First-principles data

formula & space group & theory & formation energy [eV atom⁻¹] \\
\hline
ZnHg3SeTe3 & No. 160 & PET-OMAD-S (machine-learned potential) & -0.20 \\
platinum germanide (Pt5Ge) & No. 12 & r2SCAN & -0.14 \\
cadmium mercury beryllium telluride (CdHg2BeTe4) & No. 82 & MACE-MPA-0 (machine-learned potential) & -0.29 \\
barium tin phosphide (Ba4SnP) & No. 123 & PBEsol & -0.72 \\